{"formula": "TiSiO4", "sg": "I-4", "case": "+3% biaxial strain in the (001) plane", "xc": "DFT (PBEsol)", "lattice constant a [Å]": 5.746, "lattice constant c [Å]": 7.525, "density [g/cm³]": 1.871, "mean distance to the nearest neighbour [Å]": 1.659, "longest distance from O to its first shell of neighbours [Å]": 1.804, "strain normal to the (001) plane [%]": -4.610}